First-principles data

| Compound | Case | Method | Remark | Typical distance from N to the nearest N [Å] | Typical distance from N to the nearest W [Å] | Typical distance from N to the nearest Ti [Å] | Typical distance from W to the nearest W [Å] | Typical distance from W to the nearest Ti [Å] | Typical distance from Ti to the nearest Ti [Å] |
|---|---|---|---|---|---|---|---|---|---|
| Ti$_{72}$W$_{18}$N$_{10}$ (amorphous) | melt-quenched | DFT (PBEsol) | a learned potential made the glass | 3.38 | 3.47 | 2.02 | 2.60 | 2.60 | 2.65 |